Ti$_{6}$ON (P-31c)
functional: anisotropic Eliashberg theory in r2SCAN
anisotropic Eliashberg T$_{c}$ (r2SCAN): 0.0 K